DFT results

Formula & Space group & System & Theory & Shortest W-W distance (among the unstrained crystal's neighbours, at the highest stress) [Å] & Longest W-W distance (among the unstrained crystal's neighbours, at the highest stress) [Å] \\
\hline
tungsten & Im$\bar{3}$m & relaxed (112)[$\bar{1}$$\bar{1}$1] shear, constant hydrostatic P = 4 GPa, stress and strain measured from the pressurized state & r²SCAN & 2.65 & 3.45 \\